Computed values

Task: estimate the DFT-r2SCAN result for Ga3N2P (P31m, no. 157).
Answer: lattice parameter a 5.907 Å, c-axis lattice parameter 5.585 Å, D_calc 5.277 g cm⁻³, average nearest-neighbor distance 2.022 Å and minimum nearest-neighbour distance 1.924 Å

Task: estimate the r2SCAN+rVV10 result for the BiCoO3 (100) surface (Pnma, no. 62) (film thickness 10.9 Å).
Answer: surface energy σ 1.33 J/m²